DFT results

We ran PET-MAD-S 1.6+D3(BJ) (machine-learned potential) on a nanosheet of ZrSSe and found that its formation energy is -1.65 eV/atom.